Calculated properties

* Si at the Σ5 [001] symmetric tilt grain boundary with (310) boundary plane in fcc Cu, substituting for Cu, 1.24 solute atoms per nm²: DFT-r2SCAN minimum Si-Cu internuclear distance 2.38 Å, QTAIM (Bader) atomic charge of the Si solute 0.10 e, additional expansion perpendicular to the boundary plane vs. the clean boundary 0.01 Å
* Si substituting for Cu at the (112)[1-10] symmetric tilt grain boundary in θ-CuAl2, 1.21 solute atoms per nm²: DFT-r2SCAN (remark: may include another fault beside the boundary; a lower structure may exist; the solute's site lies off the boundary plane) minimum Si-Cu internuclear distance 2.37 Å, minimum Si-Al internuclear distance 2.55 Å, additional expansion perpendicular to the boundary plane vs. the clean boundary 0.06 Å